Simulation summary

1. KCdCO3H [P-6m2]: SevenNet-0+D3(BJ) (machine-learned potential) volume 13.9 A^3/atom
2. VTi2S2Se4 [P3m1]: rev-vdW-DF2 volume 20.6 A^3/atom
3. Ba3SrZn3H14 [P31m]: PBEsol volume 13.1 A^3/atom
4. CaAs4 [P21/c]: HSEsol effective mass of electrons 0.47 mₑ
5. AlIn5As6 [P31m], at the lattice parameters of AlIn5Sb6: r2SCAN average nearest-neighbor distance 2.754 Å, average of the 4 shortest interatomic distances from the As site 2.812 Å
6. PF3 [Ama2]: HSEsol onset energy of strong light absorption (abs. coeff. 10/μm) 7.538 eV, extinction coefficient at 589 nm 0.000
7. In2Al2STe3 [P3m1]: r²SCAN+D3(BJ) volume 31.1 A^3/atom
8. CsRbIrCl4Br2 [I-4m2]: LDA DOS within ~0.2 eV of E_F 0.874 states/eV per atom, spin polarization near the Fermi level -44.29 %, maximum local spin moment 0.523 Bohr magnetons
9. Mn4HgO5 [I4/m], FM ordering: r2SCAN lattice parameter a 7.403 Å, c lattice constant 4.329 Å, density 7.004 g/cm^3, average nearest-neighbor distance 2.086 Å
10. TiH4 [C2/c], at 2 GPa: rev-vdW-DF2 DOS within ~0.2 eV of E_F 0.099 states/eV per atom
11. MgCd2Hg2Te5 [I-4m2]: TASK calculated energy band gap 1.03 eV
12. Na2ZnSnSe4 [I-42m], I-42m-ordered, unlike-pair fraction 100%: SOGGA volume 22.9 A^3/atom
13. Ba4Zn2PNAs2 [Pm], ε_biax = -1.5% in the (001) plane, all other strains zero: r²SCAN50 calculated direct band gap 3.291 eV
14. InGaP2 [Cmmm]: PBEsol volume 18.4 A^3/atom
15. Co2PtPd [P4/mmm], antiferromagnetic order between adjacent (100) planes: LDA net spin moment 0.00 Bohr magnetons per atom
16. ZrTiFe7 [Cm]: PBEsol net spin moment 1.29 Bohr magnetons per atom
17. Cu2ZnIn2Se5 [Cm], at the lattice parameters of Cu2CdIn2Se5: PBEsol calculated energy band gap 0.00 eV
18. Fe3Cu2 [P-3m1]: MACE-MPA-0 (machine-learned potential) volume 13.5 A^3/atom
19. Rb2CsNbO4 [I-42m], [001]–[100] shear strain: +4.5%: PBEsol energy difference ΔE with respect to the unstrained lattice 1.919 meV atom⁻¹, stress in shear 0.560 GPa
20. C8H2Cl4O4 [C2/m], at 1.5 GPa: r²SCAN+D3(BJ) (remark: doubtful: two programs disagree under rVV10) directionally averaged hole effective mass (harmonic mean) 3.606 mₑ
21. Ni5Ag3 [Cmmm]: PBEsol ΔE_f 0.27 eV per atom
22. Cu3NbSe4 [I-42m]: r2SCAN Voigt–Reuss–Hill shear modulus 15.86 GPa, Hill Young's modulus E_H 44.29 GPa, elastic stiffness coefficient c11 86.38 GPa, elastic stiffness coefficient c12 63.91 GPa, elastic stiffness coefficient c13 62.19 GPa
23. TiAuIn2 [P4/mmm]: SCAN+rVV10 ΔE_f -0.37 eV per atom
24. Cu4Cd2SnSiS2Se6 [Cm], under uniaxial strain of +3% in the [001] direction: HSE06 lattice parameter a 10.87 Å, lattice parameter b 8.142 Å, c lattice constant 8.346 Å, density 5.233 g/cm^3, average nearest-neighbor distance 2.365 Å, shortest center-to-vertex distance in the Sn coordination polyhedron 2.425 Å
25. Ag3CuAl4Te8 [P-4]: PET-OMat-S+D3(BJ) (machine-learned potential) (remark: without LO-TO splitting) highest phonon wavenumber at q = 0 (without LO–TO splitting) 336 1/cm
26. SmPt2Zn2 [P4/mmm]: LDA net spin moment 1.15 Bohr magnetons per atom
27. InB4PSb4 [I-4]: PBEsol calculated direct band gap 1.074 eV
28. PuCl3 [P63/m]: r2SCAN net spin moment 1.25 Bohr magnetons per atom
29. ZnPbTe2 [P4/mmm]: r2SCAN DOS within ~0.2 eV of E_F 0.266 states/eV per atom, average v_F 5.603 10⁵ m/s
30. AgNaIn2Te4 [Pmm2]: B3PW91 (remark: doubtful: it includes the strain energy of another functional's geometry) energy relative to the ordered I-42m structure -1.268 meV atom⁻¹
31. Hg2Zn2STe3 [R3m]: HSE06 (remark: doubtful: it includes the strain energy of another functional's geometry) ΔE_f -0.40 eV per atom
32. Ti4AlSnC2 [P-6m2]: LAK ΔE_f -0.72 eV per atom